Simulation summary

Calculations on a neutral Te vacancy (site 1 of 3) in As2Te3 [C2/m] (30-atom cell, Te-rich) with LDA (remark: doubtful: it includes the strain energy of another functional's geometry) yield an E_f of 1.58 eV. With PBEsol, we obtain for a neutral selenium interstitial in Sc₂ZrAs₂Se₂ [No. 47] (vs. pure elements, 28 atoms/cell) an E_f of -0.10 eV. Calculations on a neutral missing aluminum atom in MgAl₂ [No. 164] (Al-rich limit, 27-atom supercell) with MACE-MPA-0 (machine-learned potential) yield an E_f of 0.73 eV. Calculations on a neutral missing gallium atom (2-fold site) in RuGa₃ [No. 136] (Ru-rich limit, 32-atom supercell) with PBE (remark: doubtful: it includes the strain energy of another functional's geometry) yield an E_f of 1.78 eV.